DFT results

[r²SCAN+rVV10] Ba₁₀N₅AtBr₄ in R-3m, rhombohedral: formation energy = -1.43 eV per atom
[r²SCAN+rVV10] Rb₂Pt₃Te₄ in Fmmm, orthorhombic: formation energy = -0.67 eV per atom